Calculated properties

bixbyite yttrium oxide, Cl interstitial by r2SCAN meta-GGA -> distance from the Cl atom to its nearest neighbour, Y (charge 0) 2.53 Å